Simulation summary

Task: estimate the r²SCAN+rVV10 result for single Cs atom on unsupported 1H-phase WS2 monolayer with one W atom removed (remark: this method missed its lab check).
Answer: maximum binding energy over all sites, relative to the free atom (positive = bound) 3.59 eV, transition-state energy for penetration relative to the free atom 2.64 eV, formation energy at the most stable site, referenced to bulk Cs -2.81 eV, energy relative to bulk Cs at the transition state for passing through 3.42 eV, energy at the global minimum site vs. adatom on the pristine sheet -1.90 eV and relative energy of the pass-through transition state (zero: adatom on pristine sheet) 4.33 eV

Q: What does LAK on r²SCAN geometries give for a Ga atom (bonded to 4 O at 1.81 to 1.88 Å) in a-In-Ga-O (cation ratio In:Ga = 1:1) (quenched sample no. 3, free of defects) (remark: such values missed their lab check; a learned potential made the glass)?
A: The C_Q (e²qQ/h) of ⁷¹Ga is 10.1 MHz.

Task: estimate the optB88-vdW//rev-vdW-DF2 result for a (111)-oriented copper dialuminide surface (#140) (outer planes as cut: Al/Al2/Al/Cu2 at depths of 0.0/0.6/1.2/1.4 Å, axes: 6.0 × 6.0 × 4.9 Å) (remark: not checked against measurements).
Answer: work function 4.33 eV

Q: What does RPBE//r²SCAN+rVV10 give for the reaction IMe → C5H7N2* + H* (by C-H scission, on the surface's metal atoms; IMe = 1,3-dimethylimidazol-2-ylidene) on clean (100)-oriented TiN surface (1.16 nm² periodic slab model) (remark: r2SCAN+rVV10 missed its lab check on barriers)?
A: The Ea from the adsorbed state is 1.61 eV and the TS energy relative to separated reactants is 1.39 eV.

Q: What does PBEsol ΔSCF on r²SCAN+rVV10 geometries give for a C atom (bonded to 3 H and Ga, and to Zn of the surface) of intact adsorbed GaMe3 on bare amorphous InGaZnO4 substrate (θ = 0.86 nm⁻²) (remark: not checked against measurements; one small patch, and a learned potential made the glass; at best metastable, as a reacted form is lower)?
A: The C 1s BE shift relative to C coordinated to 3 H and one Ga in trimethylgallium (TMG) vapor is -0.08 eV.

Q: What does DFT (r2SCAN) give for a H interstitial in zinc-blende aluminum arsenide (#216) (charge +1, Cs but nearly C3v symmetry, atom: the defect's H, with 1 As and 1 Al as neighbours)?
A: The largest eigenvalue of the on-site force-constant matrix (all other atoms held fixed) is 16.8 eV/Å², the self-force constant along the middle principal axis with the rest of the lattice frozen is 0.30 eV/Å², the smallest eigenvalue of the on-site force-constant matrix with all other atoms held fixed is 0.28 eV/Å² and the decrease in harmonic zero-point energy on replacing hydrogen with deuterium is 48 meV.

Q: What does DFT (r2SCAN) give for an In atom (with a share of the trapped electrons; neighbours O at 2.11, 2.12, 2.16, 2.36 and 2.44 Å; nearest metal In at 2.79 Å; 4.25 Å from the defect) at interstitial H (charge -1; as a hydroxyl; nearest metals Zn at 2.4 Å, Zn at 2.5 Å, Zn at 2.6 Å, Zn at 2.6 Å and Zn at 2.7 Å) in a-In-Zn-O (cation ratio In:Zn = 1:3) (remark: a learned potential made the glass; it may ionize in a larger cell; metals trap two of the electrons, and in HSE06 such forms are almost never as stable as charge +1)?
A: The number of s electrons gained within the atom's sphere on introducing the defect is 0.10.

Q: What does ωB97X-D3(BJ) give for gaseous RhS2⁻ (singlet, anion of: rhodium disulfide) (remark: a ground state's spin is unsure; lacks the spin-orbit correction)?
A: The Hirshfeld charge on Rh is -0.07 e and the net charge on each S atom from Hirshfeld population analysis is -0.46 e.

Task: estimate the LAK on r²SCAN geometries result for an O atom (bonded to 1 In and 2 Ga; 3.56 Å from the defect) at an O vacancy holding one H (charge -1; as H on metal; the missing O was bonded to 2 In and 1 Zn; nearest metals In at 2.0 Å, Zn at 2.3 Å, In at 2.5 Å, Ga at 2.8 Å and Ga at 3.4 Å) in amorphous oxide with a metal composition of In:Ga:Zn = 3:2:1 (remark: such values missed their lab check; a learned potential made the glass; it may ionize in a larger cell; metals trap two of the electrons, and in HSE06 such forms are almost never as stable as charge +1).
Answer: electric quadrupole coupling constant C_Q of the O-17 nucleus 5.12 MHz

Q: What does r²SCAN+rVV10 give for silver atom replacing tungsten in a free-standing 2H-WSe2 monolayer (remark: such values missed their lab check)?
A: The donor level (+1/0) above Ev is 0.17 eV, the donor level (+1/0) below Ec is 1.53 eV, the vacuum-aligned ε(+1/0) is -5.18 eV, the acceptor level (0/-1) above Ev is 1.02 eV, the acceptor level (0/-1) below Ec is 0.68 eV and the vacuum-aligned ε(0/-1) is -4.32 eV.

Q: What does hybrid DFT (HSE06) give for a Nb interstitial in diamond cubic silicon (charge +1, spin 1, about C3v symmetry, nucleus: Si with 4 Si at 2.33 to 2.46 Å and 1 Nb at 2.44 Å, 2.44 Å from the atom with the most spin) (remark: sensitive to the k-mesh; rough, as it's sensitive to the k-mesh; the isotropic part lacks core polarization)?
A: The smallest-magnitude principal value of the ²⁹Si hyperfine tensor is 13.1 MHz, the ²⁹Si hyperfine parameter A2 (principal values ordered by magnitude) is 13.1 MHz and the largest-magnitude principal component of A(²⁹Si) is 13.1 MHz.

Q: What does r²SCAN+rVV10 give for one NO molecule in glassy Si4O5N2 (guest in the most stable position of one cell, its centre 2.79 Å from the nearest atom of the empty glass, nearest guest–host pair N–O at 2.72 Å) (remark: not checked against measurements; a learned potential made the glass; the search can miss sites where the gas takes an electron or reacts; a structure isn't fully relaxed)?
A: The dissolution energy (referenced to the free gas, negative if favorable) is -0.23 eV and the zero-point energy correction to the solution energy is 0.03 eV.

Q: What does r²SCAN with HSE06 band edges give for In at the Te position in alpha-tellurium dioxide (remark: such peaks were too low in GaN)?
A: The emission peak energy for radiative hole capture in charge state -3 is 1.95 eV.

Q: What does r²SCAN-D4//ωB97X-D3(BJ) give for the gas-phase dissociative electron attachment e⁻ + SnF4(OMe2) → SnF4⁻ + Me2O (remark: not checked against measurements)?
A: The thermochemical threshold at 0 K is -1.61 eV.

Q: What does RPBE give for an ordered alloy with aluminum at a site fraction x = 1/2 on the gallium sublattice of gallium nitride (#186) (wurtzite-type, uncharged GaAlN2 cell in space group P3m1 with full (0001) monolayers of Al, [0001] tensile loading with all other stresses relaxed to zero)?
A: The true tensile stress at 1% strain is 3.24 GPa, the true tensile stress at 2.5% strain is 8.06 GPa, the true tensile stress at 5% strain is 15.7 GPa, the true tensile stress at 7.5% strain is 22.4 GPa, the true tensile stress at 10% strain is 27.5 GPa and the true tensile stress at 12.5% strain is 30.2 GPa.

Task: estimate the DD-PBE0 on HSE06 geometries result for Al at the Hf position neighboring a missing O atom in monoclinic hafnium oxide (#14) (charge 0, spin 1/2, on the O site with 3 Hf at a mean 2.08 Å, about C1 symmetry, nucleus: Hf with 7 O at 2.05 to 2.25 Å, 3.38 Å from the atom with the most spin) (remark: hardly checked against measurements for such a metal; the orbital term is left out, and may be large; the isotropic part lacks core polarization).
Answer: Hf-177 isotropic HFCC 20.9 MHz and dipolar ¹⁷⁷Hf hyperfine coupling constant T (A∥ = a_iso + 2T) 0.44 MHz

Q: What does DFT-PBEsol give for LiRuGa2 (#225) (remark: not checked against measurements)?
A: The Drude plasma frequency squared, (ħω_p,D)² is 44.1 eV².

Task: estimate the hybrid DFT (HSE06) result for Os at the Si position in quartz (silica) (#154) (charge +1, spin 1/2, about C2 symmetry, nucleus: Os with 4 O at 1.80 to 1.83 Å, part of the defect and with the most spin) (remark: transition-metal guests' couplings missed their lab check; the orbital term is left out, and may be large; the isotropic part lacks core polarization; in a test radical the isotropic part was over 25% off the all-electron value).
Answer: dipolar hyperfine coupling constant T of ¹⁸⁹Os (A∥ = A_iso + 2T) -73.7 MHz

Q: What does r²SCAN+rVV10 give for a vacuum-separated ZrO2 (112) slab containing 8 cation planes and constructed from the tetragonal structure (space group P42/nmc) (indexed with a = 3.6 Å, b = 3.6 Å, c = 5.2 Å, 1 × (O → NH) per 37 Å² on each surface) (remark: not checked against measurements)?
A: The energy of the parent bulk crystal relative to the bulk monoclinic (P21/c) phase is 60.9 meV per cation.

Q: What does optB88-vdW//rev-vdW-DF2 give for CHCHCHCHCH* → CHCHCHCHC* + H* on Ru(0001) (remark: not checked against measurements)?
A: The energy of reaction with all species adsorbed separately is -0.46 eV.

Q: What does PBEsol on r²SCAN+rVV10 geometries give for MgO in the rock-salt structure with Be occupying 2 of the 16 Mg sites in the cell ((001) layer, ε_biaxial = +2%, one quasi-random configuration, SG P1, pseudocubic setting with a ≤ b) (remark: this method missed its lab check)?
A: The ε∞,aa is 3.21, the electronic dielectric constant ε∞ along b is 3.23 and the optical dielectric constant along the c axis is 3.16.

Q: What does transition-state theory on ωB97M(2)//PBE0-D3(BJ) give for the gas-phase reaction SiH3(NHiPr) → SiH2 + iPrNH2 (remark: not checked against measurements)?
A: The decadic logarithm of k∞ in s⁻¹ at a temperature of 200 °C is -19.3, the decadic logarithm of k∞ in s⁻¹ at a temperature of 300 °C is -13.6 and the decadic logarithm of k∞ in s⁻¹ at a temperature of 400 °C is -9.6.

Task: estimate the r²SCAN+rVV10 result for hydroxylated bixbyite In2O3(111), with 3.4 bridging OH per nm², after adsorbing 3.4 HF per nm² (1.78 nm² cell) (remark: a rebuilt layer, which a real surface needn't reach; from a provisional projection).
Answer: initial mean ICOHP of intact O–In backbonds, surface O later bonded to 1 added H -3.93 eV and ⟨ICOHP⟩ of intact O–In backbonds, after modification, surface O with 1 added H -3.10 eV

Task: estimate the DFT (LDA) result for wurtzite GaN doped with 16.7% Lu on the cation sites ((0001) epitaxial film, -2% biaxial strain, alloy modeled by one Ga40Lu8N48 SQS) (remark: not checked against measurements).
Answer: lattice parameter a 3.173 angstrom and cell length c 5.272 angstrom

Task: estimate the DFT-PBEsol result for Ce-alloyed polar Pca2₁ ZrO2 with Ce on 12.5% of cation sites (stress-free, single Zr28Ce4O64 special quasirandom structure, collective polarization reversal through the nonpolar tetragonal intermediate) (remark: the same calculation in r2SCAN+rVV10 missed its lab check; real films switch at far lower fields).
Answer: intrinsic switching field from the maximum slope of the energy path, forward 6.8 MV/cm and intrinsic coercive field from max. dE/dP along the path, backward switching 6.3 MV/cm

Task: estimate the optB88-vdW//rev-vdW-DF2 result for CH3N(CH2)CH2CHN(C)CH3(ads) on CoAl(110) with Al/Co termination (remark: the same calculation in rev-vdW-DF2 missed its lab check).
Answer: E_f [CH4(g)/NH3(g)/H2(g) reference] 5.76 eV

Q: What does binary-encounter-Bethe (BEB) theory on Hartree-Fock orbitals with an ωB97M-V threshold give for gaseous P4 (name: tetraphosphorus) (remark: not checked against measurements)?
A: The σ_max (total electron-impact ionization) is 14.5 Å² and the energy of the electron-impact ionisation cross-section maximum is 55 eV.

Task: estimate the rev-vdW-DF2 result for AlH3Br* + MoO2Br* → MoHO2Br* + AlH2Br* on Mo(110) (remark: this method puts whole depositions too far uphill; a bond is so stretched that an adsorbate may be little more than its pieces).
Answer: energy of reaction with all species adsorbed separately 0.02 eV

Q: What does ωB97M-V//ωB97X-D3(BJ) give for the gas-phase dissociative ionization e⁻ + AlH(tBu) → Al(tBu)⁺ + H + 2 e⁻ (remark: not checked against measurements)?
A: The thermochemical threshold at 0 K is 8.79 eV.

Task: estimate the r²SCAN+rVV10 result for EtNH2 adsorbed on bare Ge(100), with buckled dimers (p(2×2)) (molecular adsorbate, areal density 0.78 nm⁻²) (remark: this method missed its lab check).
Answer: adsorption energy, defined as E(adsorbate/surface) − E(surface) − E(free adsorbate) -1.58 eV

Q: What does ωB97M-V//ωB97X-D3(BJ) give for gaseous OsO3F2 (name: difluorotrioxoosmium) (remark: not checked against measurements)?
A: The vertical electron affinity is 3.94 eV and the adiabatic electron affinity Eea is 4.18 eV.

Task: estimate the RPBE//rev-vdW-DF2 result for Ir(111) with adsorbed CH3CHCH (remark: the same calculation in rev-vdW-DF2 missed its lab check; some starts fell apart, so it may be short-lived).
Answer: energy of formation from CH4(g) and H2(g) 2.92 eV